- Pt3Pd3Ge2Si in P3, neutral V_Ge (3-fold site), supercell of 27 atoms: PBEsol avg. 1NN radial relaxation around the defect (+ outward, − inward) -0.138 Å, maximum displacement of a host atom from its unrelaxed position 0.154 Å
- Zr7In in Fm-3m, neutral V_Zr (next to 12 Zr), supercell of 32 atoms: r2SCAN avg. 1NN radial relaxation around the defect (+ outward, − inward) 0.028 Å, maximum displacement of a host atom from its unrelaxed position 0.028 Å
- CaZr2Pd9 in P4/mmm, neutral V_Zr, supercell of 24 atoms: r2SCAN avg. 1NN radial relaxation around the defect (+ outward, − inward) -0.037 Å, maximum displacement of a host atom from its unrelaxed position 0.173 Å
- HfZrCGe in P-6m2, neutral Zr vacancy, 32-atom cell: r2SCAN avg. 1NN radial relaxation around the defect (+ outward, − inward) 0.105 Å, maximum displacement of a host atom from its unrelaxed position 0.125 Å
- Sc2Ir5B2Si in P4/mbm, neutral B vacancy, 40-atom cell: r2SCAN avg. 1NN radial relaxation around the defect (+ outward, − inward) 0.032 Å, maximum displacement of a host atom from its unrelaxed position 0.096 Å
- Ti2Ir6B in P4/mmm, neutral B vacancy, 36-atom cell: r2SCAN avg. 1NN radial relaxation around the defect (+ outward, − inward) -0.080 Å, maximum displacement of a host atom from its unrelaxed position 0.087 Å
- MgZr6Bi2 in P31m, neutral Mg_Zr (12-fold site), supercell of 27 atoms: r2SCAN avg. 1NN radial relaxation around the defect (+ outward, − inward) 0.011 Å, maximum displacement of a host atom from its unrelaxed position 0.209 Å
- Mn6ZnGeN2 in P4/mmm, neutral Zn_Ge, supercell of 40 atoms: r2SCAN avg. 1NN radial relaxation around the defect (+ outward, − inward) -0.013 Å, maximum displacement of a host atom from its unrelaxed position 0.017 Å
- ZrTiPd14 in P4/mmm, neutral Pd vacancy (site 1 of 5), 32-atom cell: r2SCAN avg. 1NN radial relaxation around the defect (+ outward, − inward) -0.015 Å, maximum displacement of a host atom from its unrelaxed position 0.016 Å
- CsGaSe2 in C2, neutral Ga vacancy (site 2 of 2), 32-atom cell: r2SCAN avg. 1NN radial relaxation around the defect (+ outward, − inward) -0.020 Å, maximum displacement of a host atom from its unrelaxed position 0.881 Å
- KAlC2O6 in R-3, neutral V_Al, supercell of 40 atoms: r2SCAN avg. 1NN radial relaxation around the defect (+ outward, − inward) 0.236 Å, maximum displacement of a host atom from its unrelaxed position 0.285 Å
- SnGe7SeTe7 in P1, neutral V_Ge (site 4 of 7), supercell of 32 atoms: PBEsol avg. 1NN radial relaxation around the defect (+ outward, − inward) 0.013 Å, maximum displacement of a host atom from its unrelaxed position 0.269 Å
- Sc2Pd8Te in P4/mmm, neutral Pd_Sc, supercell of 33 atoms: r2SCAN avg. 1NN radial relaxation around the defect (+ outward, − inward) -0.006 Å, maximum displacement of a host atom from its unrelaxed position 0.021 Å
- Zr2Ir3PtSi4 in P-4m2, neutral Zr_Ir (4-fold site), supercell of 40 atoms: r2SCAN avg. 1NN radial relaxation around the defect (+ outward, − inward) 0.213 Å, maximum displacement of a host atom from its unrelaxed position 0.214 Å
- TiWCo8Al2 in P3m1, neutral V_Al (next to 3 Al, 12 Co and 1 Ti), supercell of 36 atoms: r2SCAN avg. 1NN radial relaxation around the defect (+ outward, − inward) -0.023 Å, maximum displacement of a host atom from its unrelaxed position 0.189 Å
- SrCoGe2 in R-3m, neutral V_Sr, supercell of 32 atoms: r2SCAN avg. 1NN radial relaxation around the defect (+ outward, − inward) -0.075 Å, maximum displacement of a host atom from its unrelaxed position 0.088 Å
- CuSnBiSe3 in P21/m, neutral V_Bi, supercell of 24 atoms: r2SCAN avg. 1NN radial relaxation around the defect (+ outward, − inward) 0.145 Å, maximum displacement of a host atom from its unrelaxed position 1.250 Å
- MgGaAlO4 in Cm, neutral V_O (site 3 of 6), supercell of 28 atoms: r2SCAN avg. 1NN radial relaxation around the defect (+ outward, − inward) -0.060 Å, maximum displacement of a host atom from its unrelaxed position 0.564 Å
- HfGe3O8 in P2/m, neutral V_Hf, supercell of 48 atoms: r2SCAN avg. 1NN radial relaxation around the defect (+ outward, − inward) 0.051 Å, maximum displacement of a host atom from its unrelaxed position 0.269 Å
- BaLa2Te4 in Cmcm, neutral V_Ba, supercell of 28 atoms: r2SCAN avg. 1NN radial relaxation around the defect (+ outward, − inward) -0.223 Å, maximum displacement of a host atom from its unrelaxed position 1.034 Å
- Ag3Al5 in P4mm, neutral V_Al (site 1 of 5), supercell of 32 atoms: r2SCAN avg. 1NN radial relaxation around the defect (+ outward, − inward) -0.038 Å, maximum displacement of a host atom from its unrelaxed position 0.083 Å
- Ti3TaCo8 in R3m, neutral V_Co (site 1 of 4), supercell of 36 atoms: r2SCAN (remark: doubtful) avg. 1NN radial relaxation around the defect (+ outward, − inward) -0.085 Å, maximum displacement of a host atom from its unrelaxed position 0.097 Å
- PbCd2Hg2Se5 in P1, neutral V_Cd (site 2 of 2), supercell of 30 atoms: PBEsol avg. 1NN radial relaxation around the defect (+ outward, − inward) -0.130 Å, maximum displacement of a host atom from its unrelaxed position 0.258 Å
- MgTa3Fe8 in P3m1, neutral V_Fe (site 4 of 4), supercell of 36 atoms: PBEsol (remark: doubtful) avg. 1NN radial relaxation around the defect (+ outward, − inward) -0.068 Å, maximum displacement of a host atom from its unrelaxed position 0.085 Å
- LiNi2IO6 in R3, neutral Ni_I, supercell of 40 atoms: r2SCAN avg. 1NN radial relaxation around the defect (+ outward, − inward) -0.015 Å, maximum displacement of a host atom from its unrelaxed position 0.175 Å
- CuIn5S4Se4 in P-42m, neutral Se_In (next to 4 Se), supercell of 28 atoms: r2SCAN avg. 1NN radial relaxation around the defect (+ outward, − inward) 0.320 Å, maximum displacement of a host atom from its unrelaxed position 0.552 Å
- In2Al5P5As2 in R3m, neutral As vacancy (site 2 of 2), 42-atom cell: r2SCAN avg. 1NN radial relaxation around the defect (+ outward, − inward) -0.243 Å, maximum displacement of a host atom from its unrelaxed position 0.321 Å
- Pt11In5 in P2/m, neutral V_Pt (site 6 of 7), supercell of 32 atoms: r2SCAN avg. 1NN radial relaxation around the defect (+ outward, − inward) -0.056 Å, maximum displacement of a host atom from its unrelaxed position 0.354 Å
- Pb2SeTe in P4/nmm, neutral Te-on-Se antisite, 32-atom cell: r2SCAN avg. 1NN radial relaxation around the defect (+ outward, − inward) 0.085 Å, maximum displacement of a host atom from its unrelaxed position 0.143 Å
- GaAl6As6Sb in Cm, neutral As-on-Al antisite (site 2 of 6), 42-atom cell: r2SCAN avg. 1NN radial relaxation around the defect (+ outward, − inward) 0.133 Å, maximum displacement of a host atom from its unrelaxed position 0.195 Å
- Zn2SnAs3 in Cc, neutral V_Sn, supercell of 36 atoms: r2SCAN avg. 1NN radial relaxation around the defect (+ outward, − inward) -0.772 Å, maximum displacement of a host atom from its unrelaxed position 2.436 Å
- Hf2MnIr in Fm-3m, neutral Mn vacancy, 32-atom cell: r2SCAN avg. 1NN radial relaxation around the defect (+ outward, − inward) -0.025 Å, maximum displacement of a host atom from its unrelaxed position 0.025 Å